freestanding GaN thin film with (0001) orientation and 6 cation layers derived from the wurtzite structure (P63mc), p(2×2), 1 extra N³⁻ on the + face and 1 N³⁻ vacancies on the − face per 35 Å² cell by r2SCAN+rVV10 (remark: not checked against measurements) -> effective co-ordination number of cation layer 1, counting inwards from the face with positive bound polarisation charge 3.7, effective co-ordination number of cation layer 2, counting inwards from the face with positive bound polarisation charge 3.9, effective co-ordination number of cation layer 3, counting inwards from the face with positive bound polarisation charge 4.0, effective co-ordination number of cation layer 4, counting inwards from the face with positive bound polarisation charge 4.0, effective co-ordination number of cation layer 5, counting inwards from the face with positive bound polarisation charge 4.0, effective co-ordination number of cation layer 6, counting inwards from the face with positive bound polarisation charge 3.1
freestanding ZnO thin film with (11-20) orientation and 10 cation layers derived from the wurtzite structure (P63mc), 1 O removed per 29 Å² of each surface, with 2 Cl added in place of each by r2SCAN+rVV10 (remark: not checked against measurements) -> CN_eff (cation layer 1 from the surface, two-face average) 3.9, CN_eff (cation layer 2 from the surface, two-face average) 3.9, CN_eff (cation layer 3 from the surface, two-face average) 4.0, CN_eff (cation layer 4 from the surface, two-face average) 4.0, CN_eff (cation layer 5 from the surface, two-face average) 4.0